Lu4Hf3S12 (C2/m)
functional: r2SCAN+D4
energy of formation: -2.05 eV per atom

Cu8Ni4Fe3AlS16 (P-4)
functional: DFT (r2SCAN)
energy of formation: -0.49 eV per atom

diamond-cubic Ge (Fd-3m)
functional: r2SCAN+rVV10
energy of formation: 0.00 eV per atom

Pd3Pt5Au4 (P-1)
functional: DFT-PBEsol
energy of formation: -0.03 eV per atom

K3Al5Te8 (C2)
functional: r2SCAN+rVV10
energy of formation: -0.76 eV per atom

AgAlP2S6 (C2)
functional: r2SCAN+rVV10
energy of formation: -0.54 eV per atom

Mg6Zn4In3Te14 (P-3m1)
functional: r2SCAN+rVV10
energy of formation: -0.67 eV per atom

IrInP6 (Pn-3)
functional: DFT (r2SCAN)
energy of formation: -0.29 eV per atom

Na4TiO4 (Cmcm)
functional: PBE0
energy of formation: -2.15 eV per atom

Ir2HfIn (I4/mmm)
functional: DFT (r2SCAN)
energy of formation: -0.76 eV per atom

ZnWO4 (P-43m)
functional: hybrid DFT (HSE06)
energy of formation: -1.88 eV per atom
observed: ZnWO4 (P2/c): formation enthalpy = -293 kcal/mol (298 K)

ZnAlPS (Pmn21)
functional: DFT (r2SCAN)
energy of formation: -0.87 eV per atom

triclinic NbS3
functional: r2SCAN+rVV10
energy of formation: -0.95 eV per atom

BiAuO2 (Cmcm)
functional: r2SCANh
energy of formation: -0.74 eV per atom

Rb11SbTe4 (I4/m)
functional: r2SCAN+rVV10
energy of formation: -1.02 eV per atom

CsSc2OTe2 (P4/mmm)
functional: DFT-PBEsol
energy of formation: -1.88 eV per atom

RaNb2O6 (Fd-3m)
functional: DFT (r2SCAN)
energy of formation: -3.00 eV per atom

HgTe2 (Pnnm)
functional: r2SCAN+rVV10
energy of formation: 0.03 eV per atom

NbW8 (I4/mmm)
functional: DFT (r2SCAN)
energy of formation: -0.03 eV per atom

Hf2Sn2N (P-3m1)
functional: DFT (r2SCAN)
energy of formation: -0.75 eV per atom

Si2As2H7 (P-1)
functional: DFT (r2SCAN)
energy of formation: 0.02 eV per atom

Rh15Pt9Sn4 (R-3m)
functional: DFT (r2SCAN)
energy of formation: -0.17 eV per atom

RuSeS (Pmn21)
functional: DFT (r2SCAN)
energy of formation: -0.57 eV per atom

Nb3Al2C (P4132)
functional: DFT (r2SCAN)
energy of formation: -0.56 eV per atom